First-principles data

According to DFT-r2SCAN, NiCeC$_2$ (Amm2) has an abs(P(E$_F$)) of 0.0 %.
At the DFT-r2SCAN level, CoLi$_2$Ge (F$\bar{4}$3m) shows an abs(P(E$_F$)) of 15 %.